First-principles data

1. Ta4Nb2Mo in Cmmm: r2SCAN meta-GGA average distance between Mo and its 4 nearest neighbours 2.583 Å